Calculated properties

AlO6Sc3 (R3)
functional: SevenNet-l3i5 (machine-learned potential)
bulk modulus: 178 GPa

CdCl4Zn, 2D slab, biaxially strained in plane by +2%
functional: PW91
ionization energy: 8.0 eV

2H-SiC (P63mc)
functional: GLLB-SC
hole mass (harmonic mean over directions): 0.706 m_e
experiment: SiC (6H, P63mc): hole mass 1 m_e (p-type, Hall measurements)

AuCuO2 (P-3m1)
functional: GGA-PBEsol
remark: doubtful
lattice constant c: 6.075 Å